DFT results

With PBEsol, we obtain for Mo on the Co site at the CSL interface between Si-terminated CoSi2(111) and N-terminated TaN(0001) in the WC structure (one solute atom per 0.86 nm², with TaN strained -2.2% and -2.2% to fit a 7:12 surface-cell match at 10.9° rotation) (remark: not checked against measurements; an idealized interface, with no sites tried inside the TaN; a lower structure may exist; the clean interface may be only metastable) a segregation energy from its most stable form, off the lattice sites beside an empty Co site, in bulk CoSi2 (negative if bound) (most stable site) of -2.07 eV.